Calculated properties

Calculations on In3Ga5As8 (R3m) (25% unlike-species pairs, R3m ordering) with HSE06 (remark: doubtful: it includes the strain energy of another functional's geometry) yield an energy relative to the R3m order with 38% unlike pairs of -0.485 meV/atom.
Calculations on Ga5Al3As8 (R3m) (12% unlike-species pairs, R3m ordering) with WC (remark: doubtful: it includes the strain energy of another functional's geometry) yield an energy relative to the R3m order with 38% unlike pairs of -0.691 meV/atom.